Computed values

PtNi3GeSi3 (Pm), +1.6% (001) biaxial strain, out-of-plane dimension fixed by rVV10 => density of states within about 0.2 eV of the Fermi level 0.355 states/eV per atom, energy relative to the unstrained cell 6.930 meV/atom, mean in-plane stress, positive in tension 4.900 GPa